Simulation summary

| Crystal | Space group | Method | Result |
|---|---|---|---|
| Ba2ErCu3O6 | P4/mmm | DFT-r2SCAN | rms displacement along one axis at 0 K (Ba) 0.037 Å; rms displacement along one axis at 0 K (Er) 0.031 Å; rms displacement along one axis at 0 K (Cu) 0.042 Å; rms displacement along one axis at 0 K (O) 0.060 Å |
| UB4O8 | C2/c | r2SCAN+U | rms displacement along one axis at 0 K (U) 0.026 Å; rms displacement along one axis at 0 K (B) 0.048 Å; rms displacement along one axis at 0 K (O) 0.049 Å |